Compound  System  Theory  Remark  Result
gas-phase dissociative electron attachment e⁻ + TiMeF → TiF + CH3⁻  -  ωB97M-V//ωB97X-D3(BJ)  not checked against measurements  0 K thermochemical limit for the reaction 2.70 eV
Cd-doped wurtzite ZnO with Cd on 50% of cation sites  stress-free, one quasi-random Zn24Cd24O48 cell, single domain  HSE  not checked against measurements  piezoelectric coefficient e33 1.34 C/m2; piezoelectric coefficient e31 -0.56 C/m2; piezoelectric coefficient e15 -0.44 C/m2; effective piezoelectric stress coefficient e31,f of a clamped film -1.37 C/m2
P/θ-CuAl₂(001) adlayer system with atomic P on the Al termination  1.46 nm² cell  optB88-vdW//rev-vdW-DF2  not checked against measurements; lies above a mixture of thinner and denser layers in rev-vdW-DF2  mean reaction energy per adsorbate for forming the adlayer from PH₃(g) and H₂(g), at 2.7 nm⁻² -1.52 eV
O vacancy decorated with 2 H atoms near the amorphous Al₂O₃/amorphous InGaZn₄O₇ interface  0.7 Å into the amorphous Al2O3 from interface 1  HSE  one site in one model  net spin magnetic moment in charge state +1 1 μ_B; Hirshfeld spin population of the most spin-polarized atom, O, charge state +1 0.73 μ_B
amorphous SiO₂ with 4.1 OH/nm²  reaction O-H* + MoF6 → O-MoF5* + HF at a full inhibitor layer of butylphosphonic acid (bound by BuPO3H2 + OH* → PC4H10O3* + H2O; 3.4 per nm²), 1.45 nm² cell  rev-vdW-DF2//r2SCAN+rVV10  not checked against measurements; one patch of a glass that a learned potential made; the slab has a lower form  ΔETS (vs. separated reactants) 2.11 eV; energy barrier with respect to the adsorbed state 2.62 eV; adsorbed-product state energy with respect to the isolated reactants 1.60 eV; overall energy change of reaction from isolated reactants to isolated products 1.51 eV
(Gd, Sc)-codoped ZrO₂ in the antipolar Pbca structure (3.12% and 3.12% cation substitution, respectively, with compensating vacancies at 1.56% of O sites)  stress-free, one quasi-random Zr30GdScO63 cell  r2SCAN+rVV10  -  V/N_cation 33.85 Å3
acetylacetone (enol) adsorbed on Si(100)-(2×1), with one OH and one H on each dimer, and every OH on the same side of the row  coverage 0.85 per nm², intact  RPA+rSE@PBEsol//r2SCAN+rVV10  not checked against measurements; at best metastable, as a reacted form is lower in r2SCAN+rVV10  adsorption energy E_ads (negative = exothermic) -0.71 eV
Si dangling bond back-bonded to two Si and one O near the SiO₂/Si(001) interface  1.2 Å into the Si from interface 1, total charge -1, reaction: Si-H → H in one of that atom's back bonds  r2SCAN + transition-state theory with a kT/h prefactor  one path at one site in one model; a carrier stays in the bands, so the reacting atoms have another charge; the same calculation in HSE06 missed its lab check  log10 kf (kf in s⁻¹, ZPE-corrected) at 125 °C -11.5; log10 kf (kf in s⁻¹, ZPE-corrected) at 400 °C -1.3